Calculated properties

| compound | space group | case | theory | remark | result | measured |
|---|---|---|---|---|---|---|
| C20H14N2S6 | P21/c, #14 | - | HLE17 | - | calculated min. direct gap 1.090 eV | - |
| potassium magnesium bismuth iodide KMgBiI6 | P312, #149 | - | HSE06 | - | calculated bandgap energy 3.60 eV | - |
| magnesium manganese carbide MgMn2C | R3m, #160 | - | SevenNet-0 (machine-learned potential) | - | E_form 0.01 eV per atom | - |
| MnTiVO4 | Cm | -0.8% biaxial strain in the (010) plane | PBEsol | - | total magnetic moment per atom 0.38 μ_B/atom | - |
| Au2SnBi intermetallic | P-6m2, #187 | P-6m2 configuration, 100% heteroatomic pairs | BEEF-vdW | - | calculated bandgap energy 0.00 eV | - |
| magnesium lithium aluminum telluride Mg2LiAlTe4 | I-42m, #121 | - | SevenNet-0 (machine-learned potential) | - | bulk modulus B 30 GPa | - |
| hcp Mg | - | (0001) biaxial strain, ε = +1% | r²SCAN | doubtful: the k-mesh, or the interpolation on it, may be too coarse | cell length c 5.122 Å; crystal density 1.774 g/cm³; average distance from each atom to its closest neighbor 3.159 Å; minimum first-shell distance around Mg 3.159 Å; strain perpendicular to the (0001) plane -0.510 % | unstrained Mg (cph, P63/mmc): a = 3.21, c = 5.21 Å; unstrained Mg (hex, P63/mmc): density = 1.74 g/cm³ |
| Cu2HgSnTe4 | I-4 | - | PBEsol | - | lattice constant a 6.172 Å; cell length c 12.36 Å; crystal density 6.751 g/cm³; average distance from each atom to its closest neighbor 2.609 Å | Cu2HgSnTe4 (tetragonal, I-42m): density = 6.7539 g/cm³ (calculated from lattice parameters, X-ray diffraction) |
| gold vanadium oxide AuVO3 | R-3, #148 | - | PBEsol | - | E_form -1.44 eV per atom | - |
| LiY2Cu2 intermetallic | P4/mbm, #127 | - | r²SCAN+D3(BJ) | - | mean atomic volume 20.8 Å³/atom | - |
| zirconium cobalt germanide Zr3Co4Ge4 | Immm, #71 | - | vdW-DF3-opt1 | - | mean density of states in a window of roughly ±0.4 eV centred on EF 0.752 states/eV per atom | - |
| In4N2PSb | Cm, #8 | - | r²SCAN+rVV10 | - | E_form 0.22 eV per atom | - |
| Mg4NiO5 | C2/m | spins 120° spiral | PBEsol | - | maximum spin magnetic moment on a single atom 1.524 μ_B; energy measured from the state obtained with initially parallel spins 9.568 meV per Ni atom | - |
| VHfS4 | I-4 | spins alternating (110) planes | HSE06 | - | total magnetic moment per atom 0.00 μ_B/atom | - |
| hafnium titanium vanadium nitride HfTi3V8N4 | I4mm, #107 | - | PET-OMat-S (machine-learned potential) | - | E_form -0.89 eV per atom | - |
| thallium indium oxide TlInO2 | Ima2, #46 | - | MACE-MPA-0 (machine-learned potential) | - | mean atomic volume 19.8 Å³/atom | - |
| Cs2TeCl4Br2 | I4/mmm, #139 | - | LDA | - | directionally averaged hole effective mass (harmonic mean) 1.224 m₀ | - |
| strontium aluminum zirconium oxide SrAl2ZrO6 | R32, #155 | - | PBEsol | - | calculated min. direct gap 3.583 eV | - |
| BaCu2Sn2 | P4/nmm | - | LDA | doubtful: it includes the strain energy of another functional's geometry | E_form -0.35 eV per atom | - |
| L10 FeAu | - | - | HSE06 | - | mean density of states in a window of roughly ±0.2 eV centred on EF 0.440 states/eV per atom; spin polarisation in the vicinity of the Fermi level -45.92 %; isotropic shear modulus μ (Hill approximation) 19.13 GPa; isotropic Young's modulus in the Voigt–Reuss–Hill (VRH) scheme 54.27 GPa; single-crystal elastic constant C11 161.9 GPa; single-crystal elastic constant C12 56.75 GPa | - |
| mercury chromium oxide HgCr2O4 | I41/amd, #141 | (100) biaxial strain, ε = -1% | r²SCAN | - | total magnetic moment per atom 0.00 μ_B/atom | - |
| strontium indium gallium oxide Sr2In3GaO8 | R-3m, #166 | - | PBEsol | - | calculated min. direct gap 1.808 eV | - |
| IrCo2 intermetallic | Fd-3m, #227 | - | r²SCAN | - | total magnetic moment per atom 1.60 μ_B/atom | - |
| platinum zinc lead oxide PtZnPb2O6 | R3, #146 | - | HSE06 | - | calculated min. direct gap 1.596 eV | - |